First-principles data

Formula, Case, Functional, Remark, Proportion of the band due to the named motion [%]
a-SiO2 (4.1 OH/nm²), "band of the rock of CH3 bonded to Si (mixed with the antisymmetric Si-C stretch of CH3 bonded to Si; the 3rd highest in wavenumber of 3 such; 3 modes per cell) at the reacting site after the step O-H* + SiMe3(OEt) → O-SiMe3* + EtOH, A_cell = 1.5 nm²", r2SCAN+rVV10, "one small patch, and a learned potential made the glass; the product may have lower forms", 70